Computed values

Compound  Case  Theory  Remark  Quadrupole interaction constant C_Q of the ⁷¹Ga nucleus [MHz]  Asymmetry parameter η of the electric field gradient tensor
low-density amorphous structure of InGaZnO4 at 5.24 grams per cubic centimetre  Ga atom (neighbours O at 1.82, 1.84 and 1.87 Å; H at 1.61 Å; nearest metal Ga at 3.04 Å; 1.61 Å from the defect) at an O vacancy holding two H (charge 0; as two H on metals; the missing O was bonded to 2 In and 1 Ga; nearest metals Ga at 1.8 Å, In at 2.3 Å, In at 2.4 Å, Ga at 3.2 Å and Ga at 3.4 Å)  r2SCAN meta-GGA  such values missed their lab check; a learned potential made the glass  12.4  0.19